{"formula": "ordered TaZr0.75Ti0.25Si", "sg": "C2/m, #12", "xc": "r2SCAN meta-GGA", "mean interatomic distance between titanium and its 8 nearest neighbouring atoms [Å]": 2.683, "mean interatomic distance between zirconium and its 8 nearest neighbouring atoms [Å]": 2.722}
{"formula": "V6Mo3TiCr2", "sg": "Immm, #71", "xc": "r2SCAN meta-GGA", "mean interatomic distance between titanium and its 8 nearest neighbouring atoms [Å]": 2.669}
{"formula": "Nb4Ta3TiSi4", "sg": "C2/m, #12", "xc": "r2SCAN meta-GGA", "mean interatomic distance between titanium and its 8 nearest neighbouring atoms [Å]": 2.645, "mean interatomic distance between tantalum and its 8 nearest neighbouring atoms [Å]": 2.672}
{"formula": "ordered Zr0.5Ti0.5S2Br1.5Cl0.5", "sg": "P1, #1", "xc": "r2SCAN+D3(BJ)", "mean interatomic distance between titanium and its 8 nearest neighbouring atoms [Å]": 2.567}